Calculated properties

Compound & Space group & System & Method & Remark & Result \\
\hline
2H-MoS2 & P63/mmc & complex formed by a F substitutional on S and a Ti substitutional on Mo, 2H polytype, experimental lattice constants, charge state -1 & r²SCAN & - & Bader charge of S (mean over 2 atoms 3.4 Å from the defect's centre) -0.65 e; Bader charge of Mo (mean over 2 atoms 4.0 Å from the defect's centre) 1.24 e; Bader charge of S (mean over 2 atoms 4.1 Å from the defect's centre) -0.65 e \\
bare In0.5Ga0.5As(110) & - & S atom (bonded to H and C, and to Ga of the surface) of intact adsorbed EtSH, coverage 0.69 per nm² & r²SCAN on r²SCAN+rVV10 geometries & the alloy is an ordered stand-in & Bader charge of S (ground state) -0.08 e; Bader charge of S (with the core hole, counting its charge) -0.14 e; adsorbate's gain of Bader electrons with the core hole (which overstates the charge transfer) 0.40 \\
excess sulfur atom in a-Ti35Al15N50 & - & in one cell, at the most stable site, with nearby atoms Ti 2.35, Ti 2.39, Ti 2.45, Ti 2.50, Al 2.54, Ti 2.60 Å away & r²SCAN & a most stable site has a host atom moved to another place, and a lower one may have been missed; a learned potential made the glass & Bader charge of S -1.44 e; rough partial volume of S 2.5 Å³; largest displacement of a host atom (one of Al) 2.35 Å \\
pristine TiN (100) facet & - & S atom (bonded to O) of intact adsorbed SOCl2, coverage 0.86 × 10¹⁴ cm⁻² & r²SCAN on r²SCAN+rVV10 geometries & partly dissociated, with a bond stretched by over 18%; at best metastable, as a reacted form is lower & Bader charge of S (ground state) 0.91 e; Bader charge of S (with the core hole, counting its charge) 0.59 e; adsorbate's gain of Bader electrons with the core hole (which overstates the charge transfer) 1.12 \\